| compound | space group | case | theory | result |
|---|---|---|---|---|
| monoclinic In2HgI8 | C2/m | - | r²SCAN+rVV10 | shortest In–I bond length 2.69 Å; shortest Hg–I bond length 2.99 Å |
| TiRhIrGe | I-4m2 | 193Ir Mössbauer spectrum | r2SCAN | chemical isomer shift of Ir relative to iridium metal -0.03 mm/s |
| tetragonal CdPb4Te5 | I4/mmm | - | r²SCAN shifted to the HSE06 gap + spin-orbit coupling | calculated blueshift of the absorption onset from the bandgap 0.10 eV; photon energy hν at the 10 per micron onset of direct absorption 1.00 eV; direct-transition absorption coefficient α(589 nm) 94 per μm; theoretical maximum power conversion efficiency of a 0.5 μm thick solar cell from direct absorption 11.6 % |
| tetragonal AlZnZrSc | P4mm | - | r2SCAN | reflectance at 450 nm 56 %; reflectance at 550 nm 56 %; reflectance at 633 nm 57 %; reflectance at 650 nm 57 % |
| trigonal Bi2Sr2Te5 | P-3m1 | - | r²SCAN+rVV10 | energy separation ΔE to the next valence band 0.61 eV |
| orthorhombic VEu2BaO5 | Immm | - | r²SCAN+U | formation enthalpy -3.08 eV per atom |
| monoclinic Al2Au4Ca3 | C2/m | - | r2SCAN | width of the hyperbolic frequency range 0.00 eV; average interband contribution to Im(ε) in the 800–2500 nm range 41 |
| orthorhombic AlGa2In | Pmmm | - | r2SCAN | formation enthalpy 0.08 eV per atom |
| VPdB | Cmcm | - | r2SCAN | real part of the dielectric constant at a wavelength of 633 nm -3.5; imaginary part of the dielectric function at 633 nm 29 |
| hexagonal Co5Sc | P6/mmm | - | r2SCAN | total magnetic moment per atom 1.31 μ_B/atom |
| orthorhombic La3GeSb | Cmcm | - | r²SCAN+rVV10 | bulk modulus K 48 GPa |
| hexagonal Fe3MoSc2 | P63/mmc | - | r2SCAN | ω_p 2.63 eV; root-mean-square Fermi velocity 2.18 ×10⁵ m/s; bulk resistivity × electron mean free path 17.1 ×10⁻¹⁶ Ω m²; minimum plasma frequency 2.11 eV; ω_p,max 2.85 eV; product of resistivity and electron mean free path along the most favourable axis 15.1 ×10⁻¹⁶ Ω m² |
| trigonal Nb2ScBa3O9 | P-3m1 | - | r2SCAN | ε″ (interband, 3 eV) 0.13; ε″ (interband, 5 eV) 4.1 |
| Ba2Zn4Al3Sn | P-4m2 | - | r2SCAN | ω_p 4.70 eV; root-mean-square Fermi velocity 7.08 ×10⁵ m/s; bulk resistivity × electron mean free path 16.6 ×10⁻¹⁶ Ω m²; minimum plasma frequency 3.51 eV; ω_p,max 5.19 eV; product of resistivity and electron mean free path along the most favourable axis 13.5 ×10⁻¹⁶ Ω m² |
| orthorhombic Rh2BaAsP | Cmcm | - | r2SCAN | reflectance dip wavelength 490 nm; R_min at the reflectivity dip 35 % |
| tetragonal Mo2CaBaO8 | I-4m2 | - | r2SCAN | modulus of the calcium nuclear quadrupole coupling e²Qq/h 0.715 MHz; highest Ca NQR frequency 0.153 MHz |